compound	symmetry	case	functional	remark	result
TaNb₂N₃	P-62m	V_{Ta}×, supercell of 36 atoms	GGA-PBEsol	-	density of states N(E) averaged over approximately E_F ± 0.4 eV 0.216 states/eV per atom
MoTaS₄	P-6m2	Hᵢ×, supercell of 24 atoms	rev-vdW-DF2	-	density of states N(E) averaged over approximately E_F ± 0.4 eV 0.247 states/eV per atom
NiCuIn2	P4/mmm	-	GGA-PBE	-	density of states N(E) averaged over approximately E_F ± 0.4 eV 0.319 states/eV per atom
HfZr₃N₄	P-1	-	GGA-PBEsol	-	density of states N(E) averaged over approximately E_F ± 0.4 eV 0.316 states/eV per atom
InAl₃N₃P	Cm	-	GGA-PBEsol	-	density of states N(E) averaged over approximately E_F ± 0.4 eV 0.092 states/eV per atom
Hf₃MoN₂	Amm2	-	LAK	-	density of states N(E) averaged over approximately E_F ± 0.4 eV 0.422 states/eV per atom
Pt2Ni6GeSi3	Pm	neutral Si vacancy (site 2 of 3), 24-atom cell	GGA-PBEsol	doubtful: the average over energy may be far from the value at the Fermi level itself, and can even change the other way	density of states N(E) averaged over approximately E_F ± 0.4 eV 0.471 states/eV per atom
CoNi₃Al₄	P4/mmm	Au_{Co}, substituted fraction x = 1/4	GGA-PBEsol	-	density of states N(E) averaged over approximately E_F ± 0.4 eV 0.462 states/eV per atom; electron spin polarization in an energy window around E_F -1.27 %; maximum site-projected spin moment 0.453 μB
MoGeSi	I4mm	Mo_{Ge}×, supercell of 27 atoms	LDA	-	density of states N(E) averaged over approximately E_F ± 0.4 eV 0.346 states/eV per atom
TaSn₄S₁₀	P-3m1	V_{Sn}× (site 2 of 2), supercell of 45 atoms	PBE+rVV10L	-	density of states N(E) averaged over approximately E_F ± 0.4 eV 0.427 states/eV per atom
Sr₂N (strontium subnitride)	R-3m	B_{N}, 14.3% B doping	GGA-PBEsol	-	density of states N(E) averaged over approximately E_F ± 0.4 eV 0.512 states/eV per atom
modderite (cobalt arsenide)	-	-	GGA-PBE	-	density of states N(E) averaged over approximately E_F ± 0.4 eV 0.580 states/eV per atom; electron spin polarization in an energy window around E_F 8.57 %; maximum site-projected spin moment 0.258 μB
D022 NbGa₃	-	-	r²SCAN	-	density of states N(E) averaged over approximately E_F ± 0.4 eV 0.158 states/eV per atom
W₃MoSi₈	P2/m	V_{Si}× (site 3 of 4), supercell of 24 atoms	GGA-PBE	-	density of states N(E) averaged over approximately E_F ± 0.4 eV 0.355 states/eV per atom
YTaC2	R-3m	Hf substituting for Ta, 1 in 7	GGA-PBE	-	density of states N(E) averaged over approximately E_F ± 0.4 eV 0.199 states/eV per atom
HfZr₄C₂N₃	Cm	O_{C} (next to 2 Hf and 4 Zr), substituted fraction x = 1/6	GGA-PBE	-	density of states N(E) averaged over approximately E_F ± 0.4 eV 0.271 states/eV per atom
HfSc₃N₄	Pm-3m	C_{N} (next to 2 Hf and 4 Sc), substituted fraction x = 1/16	r²SCAN	-	density of states N(E) averaged over approximately E_F ± 0.4 eV 0.129 states/eV per atom
MgAgN	Pnma	-	GGA-PBEsol	-	density of states N(E) averaged over approximately E_F ± 0.4 eV 0.166 states/eV per atom
CuAl₂O₄ (copper aluminate)	Fd-3m	-	GGA-PBEsol	doubtful	density of states N(E) averaged over approximately E_F ± 0.4 eV 0.444 states/eV per atom; electron spin polarization in an energy window around E_F -78.52 %
Si₃CGe₂	P3m1	V_{Si}× (next to 1 C), supercell of 24 atoms	r²SCAN	-	density of states N(E) averaged over approximately E_F ± 0.4 eV 0.214 states/eV per atom
Ta₃CrSe₈	-	As_{Se} (site 3 of 4) in a sheet, substituted fraction x = 1/24	r²SCAN	-	density of states N(E) averaged over approximately E_F ± 0.4 eV 0.275 states/eV per atom; electron spin polarization in an energy window around E_F -31.29 %; maximum site-projected spin moment 2.241 μB
Li₅In₄	P-3m1	Al_{In} (next to 3 In and 11 Li), substituted fraction x = 1/16	vdW-DF	-	density of states N(E) averaged over approximately E_F ± 0.4 eV 0.173 states/eV per atom
TiV₃O₈	P2/m	Sc_{V} (site 2 of 2), 16.7% Sc doping	GGA-PBEsol	-	density of states N(E) averaged over approximately E_F ± 0.4 eV 0.351 states/eV per atom; electron spin polarization in an energy window around E_F 72.75 %; net spin magnetic moment per cell 4 μB; maximum site-projected spin moment 0.826 μB
HfTi2VO8	Cmmm	neutral Ti vacancy, 24-atom cell	r²SCAN	doubtful: the average over energy may be far from the value at the Fermi level itself, and can even change the other way	density of states N(E) averaged over approximately E_F ± 0.4 eV 0.297 states/eV per atom
ZrCo₆Ge₆	P-31m	-	PBE+rVV10L	-	density of states N(E) averaged over approximately E_F ± 0.4 eV 0.756 states/eV per atom
SiGe	C2/c	neutral Si vacancy, 32-atom cell	GFN1-xTB (tight binding)	-	density of states N(E) averaged over approximately E_F ± 0.4 eV 0.314 states/eV per atom
CoCu	P4/mmm	-	GGA-PBE	-	density of states N(E) averaged over approximately E_F ± 0.4 eV 1.008 states/eV per atom; electron spin polarization in an energy window around E_F -67.02 %; maximum site-projected spin moment 1.673 μB
HfTiN₂	P4/mmm	As_{N} (next to 4 Hf and 2 Ti), 25% As doping	BLYP	-	density of states N(E) averaged over approximately E_F ± 0.4 eV 0.559 states/eV per atom
ThSc₃	Pm-3m	-	LDA	doubtful	density of states N(E) averaged over approximately E_F ± 0.4 eV 1.407 states/eV per atom; enthalpy of mixing ΔH_mix with respect to pure Fm-3m thorium and Fm-3m scandium -3.304 meV/atom
BaGa₃Sn₂	P-3m1	-	rVV10	doubtful	density of states N(E) averaged over approximately E_F ± 0.4 eV 0.379 states/eV per atom
AuAg3	P-6m2	Pt substituting for Au, 11.1% Pt	vdW-DF	-	density of states N(E) averaged over approximately E_F ± 0.4 eV 0.297 states/eV per atom
BeTiB	P-6m2	V_{Ti}×, supercell of 24 atoms	PW91	-	density of states N(E) averaged over approximately E_F ± 0.4 eV 0.488 states/eV per atom